Q: What does DFT-PBEsol give for CdHg3Te4 [P-43m]?
A: The E_mix (ref. HgTe and CdTe, both F-43m) is 3.265 meV atom⁻¹.

Task: estimate the DFT-HSE06 result for ordered Cd0.75Hg0.25Te [#215] (remark: doubtful: it includes the strain energy of another functional's geometry).
Answer: E_mix (ref. HgTe and CdTe, both F-43m) 3.852 meV atom⁻¹